Crystal, Method, Remark, Result
amorphous Si38H35C27 at 2.136 g/cm³, r²SCAN+rVV10, a learned potential made the glass; the alloy has partly unmixed; this method failed its lab check; its conductivities tend to be low, Allen-Feldman thermal conductivity (100 K) 0.325 W/(m K); Allen-Feldman thermal conductivity (150 K) 0.475 W/(m K); Allen-Feldman thermal conductivity (200 K) 0.583 W/(m K); Allen-Feldman thermal conductivity (250 K) 0.663 W/(m K); Allen-Feldman thermal conductivity (400 K) 0.804 W/(m K); Allen-Feldman thermal conductivity (500 K) 0.852 W/(m K)
amorphous Y76Zr17Si7 oxide, r²SCAN+rVV10, a learned potential made the glass; this method failed its lab check; its conductivities tend to be low, Allen-Feldman thermal conductivity (600 K) 1.03 W/(m K)